Computed values

crystal, symmetry, case, functional, remark, result, expt.
InAl5As3P3, P3m1, -, PBEsol, -, softest optical mode frequency at q = 0 (negative if unstable) 37.17 cm⁻¹, -
Sb6GaP4As3, R3m, in the In6GaP4As3 lattice, r2SCAN, -, softest optical mode frequency at q = 0 (negative if unstable) -101.4 cm⁻¹, -
Ta2O5, Cmmm, +1.6% biaxial strain parallel to (010), r2SCAN, doubtful: two programs disagree under PBEsol, softest optical mode frequency at q = 0 (negative if unstable) -194.2 cm⁻¹, -
AgAuAl2O4, P-6m2, [0001] axis strained uniaxially by +1%, PBEsol, -, "softest optical mode frequency at q = 0 (negative if unstable) 59.77 cm⁻¹; lattice thermal conductivity at 300 K, averaged over x, y and z 34.22 W/m·K; phonon thermal conductivity κph in the plane normal to c at 300 K 39.72 W/m·K; c-axis lattice thermal conductivity at 300 K 23.21 W/m·K; lattice thermal conductivity (κxx + κyy + κzz)/3 at 300 K with one isotope per element 34.45 W/m·K", -
ferroelectric LiTaO3, -, -, r2SCAN, -, "softest optical mode frequency at q = 0 (negative if unstable) 144.8 cm⁻¹; lattice thermal conductivity at 300 K, averaged over x, y and z 6.917 W/m·K; phonon thermal conductivity κph in the plane normal to c at 300 K 6.031 W/m·K; lattice thermal conductivity (κxx + κyy + κzz)/3 at 300 K with one isotope per element 6.930 W/m·K", thermal conductivity = 4.2 W/(m K) (single crystal)
B4AlSb3As2, Imm2, -, r2SCAN, -, softest optical mode frequency at q = 0 (negative if unstable) 59.95 cm⁻¹, -
BaNi2Ge2O7, I4/mmm, -, PBEsol, not the ground state, softest optical mode frequency at q = 0 (negative if unstable) 104.2 cm⁻¹, -
K2YBiS4, P2/m, [100] axis strained uniaxially by +1.5%, PET-OMAD-S (machine-learned potential), -, softest optical mode frequency at q = 0 (negative if unstable) 59.67 cm⁻¹, -